DFT-r2SCAN run on As2BaCaPt (C2/m) finished: density = 6.39 g/cc, energy above the lowest-energy combination of other phases = 68 meV per atom, cohesive energy E_c = 4.25 eV/atom, density of states at the Fermi level = 0.27 per eV per atom
DFT-r2SCAN run on Ga2Ge3N4 (P21) finished: formation energy per atom = -0.29 eV/atom
DFT-r2SCAN run on Al3F17Sn2 (Cm) finished: mean Li half-cell voltage on discharge to 1.5 V = 3.15 V, lithium storage capacity with a lower cutoff voltage of 1.5 V = 334 mAh/g, volume change on Li uptake down to 1.5 V = 17 %
DFT-r2SCAN run on Mn3IrAl2 (Amm2) finished: formation energy per atom = -0.44 eV/atom
r²SCAN+rVV10 run on GeN2SSi (Cc) finished: density = 3.65 g/cc, energy above the lowest-energy combination of other phases = 121 meV per atom, cohesive energy E_c = 4.99 eV/atom
DFT-r2SCAN run on Nb2AsP (Pmn21) finished: formation energy per atom = -0.84 eV/atom
DFT-r2SCAN run on Ac8O19Ru4 (P-4) finished: modulus of rigidity (G) = 50 GPa, E-modulus = 131 GPa
DFT-HSE06 run on O7ReV2 (Pa-3) finished: calculated VBM–CBM gap = 1.02 eV
r²SCAN+U run on Ni2O5Zn2 (Pc) (remark: the magnetic order is undecided) finished: total magnetic moment per atom = 0.22 μB/atom
spin-polarised G0W0 from HSE06 run on SrGe2VO6 (C2/c), start: HSE06 finished: height of the lowest empty d state above the conduction band bottom from one-shot GW on top of HSE06 = 2.68 eV
DFT-r2SCAN run on Ga16Si (P42/n), no spin finished: volume = 19.2 Å^3/atom
r²SCAN+rVV10 run on F8SeSi (P-1) finished: formation energy per atom = -2.60 eV/atom